Simulation summary

With PBE, we obtain for Sr6N2BiSb (space group Fm-3m) (remark: doubtful: the gap is so narrow that the bands may be inverted) an electron effective mass m* of 0.18 m₀. With LDA, we obtain for an isolated sheet of MoSeTe (space group Cm) (1 layer) an electron effective mass m* of 0.59 m₀. Calculations on Sn₃Si₅ (space group Pm) with PBE (remark: doubtful: the gap is so narrow that the bands may be inverted) yield an electron effective mass m* of 0.17 m₀. With PBEsol, we obtain for Sc₂In₂AlN₅ (space group C2/m) an electron effective mass m* of 0.51 m₀. Calculations on Ge₃Sn₃N₈ (space group Pm) with PBEsol yield an electron effective mass m* of 0.16 m₀. With PBEsol, we obtain for sodium magnesium fluoride (NaMgF₃) (space group Cmcm) an electron effective mass m* of 0.53 m₀. With LDA, we obtain for arsenic(III) sulfide (As₂S₃) (space group P1̄) an electron effective mass m* of 0.60 m₀. With PBE+D3, we obtain for an isolated sheet of β-gallium(II) sulfide (1 layer) an electron effective mass m* of 0.22 m₀. With LDA, we obtain for Hf2SnGeO8 (space group Immm) an electron effective mass m* of 0.33 m₀. Calculations on La₂HfZrO₇ (space group Imma) with revPBE (remark: doubtful) yield an electron effective mass m* of 1.10 m₀. Calculations on Mg₂SnSiN₄ (space group I4̄) with WC yield an electron effective mass m* of 0.25 m₀. Calculations on ScAlTaVO₈ (space group I4̄) with PBEsol yield an electron effective mass m* of 1.08 m₀. With r²SCAN, we obtain for HfZr₂TiO₈ (space group Amm2) (remark: doubtful) an electron effective mass m* of 2.64 m₀. With PBE, we obtain for GeS₂O₆ (space group P2₁/c) an electron effective mass m* of 0.67 m₀. Calculations on Al2InGaSb4 (space group P-42m) with PBEsol yield an electron effective mass m* of 0.12 m₀. With LDA, we obtain for an isolated sheet of In₂SeS (space group R3m) (2 layers) an electron effective mass m* of 0.17 m₀.